Calculated properties

| formula | case | method | Wiberg bond index (WBI) between Ir and the hydroxo ligand | smallest Ir–O(water) Wiberg bond index (WBI) | largest Ir–O(water) Wiberg bond index |
|---|---|---|---|---|---|
| [Ir(OH)(H2O)5]²⁺ dissolved in water | octahedral structure, 2S + 1 = 1 | ωB97M-V/SMD//B3LYP-D4 with no outer waters | 0.58 | 0.28 | 0.38 |